Simulation summary

[AM05] YTiGe [P4/nmm]: density of states within about 0.2 eV of the Fermi energy = 1.061 states/eV per atom